Calculated properties

- Al8As7Sb (space group Cm), neutral Al vacancy (site 5 of 8), 32-atom cell: AM05 calculated width of the largest electronic gap close to EF 1.106 eV, calculated highest occupied to lowest unoccupied eigenvalue gap 0.000 eV
- Y3NbRu4 intermetallic (space group P4/mmm), neutral ruthenium vacancy (9-fold site), 32-atom cell: r2SCAN avg. 1NN radial relaxation around the defect (+ outward, − inward) -0.034 Å, maximum atomic displacement in the host lattice 0.155 Å